| Crystal | Symmetry | Functional | Lattice constant a [Å] | Lattice constant c [Å] |
|---|---|---|---|---|
| Pt5SSe4Te5 | P3m1, No. 156 | r2SCAN+rVV10 | 3.889 | 25.56 |